First-principles data

With r2SCAN+U fit to orders, Monte Carlo, we obtain for K<sub>2</sub>CoPdF<sub>6</sub> in P4/mmm a T_N (fit to magnetic configurations) of 607 K. Calculations on Ca5Pb3 in P63/mcm with DFT (PBE) yield a computed E<sub>gap</sub> of 0.0 eV. Calculations on Mg<sub>4</sub>Ni<sub>2</sub>Be in I4/mmm with r2SCAN+rVV10 yield a magnetization M of 0.0 Bohr magnetons per atom. Calculations on BaNiO3-type barium titanium selenide with r2SCAN+rVV10 yield a mass per unit volume of 5.44 g/cm^3, an energy relative to competing phases of 7 meV/atom, an energy of cohesion of 4.80 eV/atom and a N(E<sub>F</sub>) of 0.22 per eV per atom.